Calculated properties

Calculations on CoMgF$_{4}$ [I4$_{1}$md] (at 600 K) with r²SCAN+U yield a frequency below which heat is carried (50%) of 93 cm-1 and a frequency below which heat is carried (90%) of 257 cm-1.
With r2SCAN, we obtain for B6O [R-3m] (at 600 K) a frequency below which heat is carried (50%) of 185 cm-1 and a frequency below which heat is carried (90%) of 454 cm-1.
Calculations on NiTeO$_{4}$ [P2$_{1}$/c] (at 600 K) with r²SCAN+U yield a frequency below which heat is carried (50%) of 93 cm-1 and a frequency below which heat is carried (90%) of 209 cm-1.
With r2SCAN, we obtain for InCoLa$_{3}$S$_{7}$ [P6$_{3}$] (at 300 K) a frequency below which heat is carried (50%) of 31 cm-1 and a frequency below which heat is carried (90%) of 71 cm-1.
Calculations on Sn$_{2}$Sr$_{3}$Ba [Pmc2$_{1}$] (at 600 K) with r2SCAN yield a frequency below which heat is carried (50%) of 29 cm-1 and a frequency below which heat is carried (90%) of 83 cm-1.
Calculations on PtNiF$_{6}$ [R$\bar{3}$] (at 300 K) with r²SCAN+U yield a frequency below which heat is carried (50%) of 61 cm-1 and a frequency below which heat is carried (90%) of 160 cm-1.
With r2SCAN, we obtain for TaHfO$_{3}$N [P2$_{1}$] (at 600 K) a frequency below which heat is carried (50%) of 76 cm-1 and a frequency below which heat is carried (90%) of 229 cm-1.
Calculations on Ca5SeS4 [C2/m] (at 300 K) with r2SCAN yield a frequency below which heat is carried (50%) of 82 cm-1 and a frequency below which heat is carried (90%) of 191 cm-1.
Calculations on SrNa$_{2}$P$_{4}$O$_{12}$ [P4/nbm] (at 300 K) with r2SCAN yield a frequency below which heat is carried (50%) of 61 cm-1 and a frequency below which heat is carried (90%) of 457 cm-1.
With r2SCAN, we obtain for Na5GdMo4O16 [I41/a] (at 300 K) a frequency below which heat is carried (50%) of 37 cm-1 and a frequency below which heat is carried (90%) of 126 cm-1.
Calculations on Ca5As4P4 [C2/m] (at 300 K) with r2SCAN yield a frequency below which heat is carried (50%) of 54 cm-1 and a frequency below which heat is carried (90%) of 141 cm-1.
Calculations on Mg$_{5}$SeS$_{4}$ [I4/mmm] (at 300 K) with r2SCAN yield a frequency below which heat is carried (50%) of 72 cm-1 and a frequency below which heat is carried (90%) of 203 cm-1.
Calculations on β-ZnPrPO [R$\bar{3}$m] (at 300 K) with r2SCAN yield a frequency below which heat is carried (50%) of 55 cm-1 and a frequency below which heat is carried (90%) of 117 cm-1.
Calculations on TiZrN$_{2}$ [P4/mmm] (at 600 K) with r2SCAN yield a frequency below which heat is carried (50%) of 118 cm-1 and a frequency below which heat is carried (90%) of 223 cm-1.
With r²SCAN+U, we obtain for silver iron oxide [C2/c] (at 600 K) a frequency below which heat is carried (50%) of 105 cm-1 and a frequency below which heat is carried (90%) of 269 cm-1.
With r2SCAN, we obtain for AgSrAs [P$\bar{6}$2m] (at 300 K) a frequency below which heat is carried (50%) of 38 cm-1 and a frequency below which heat is carried (90%) of 137 cm-1.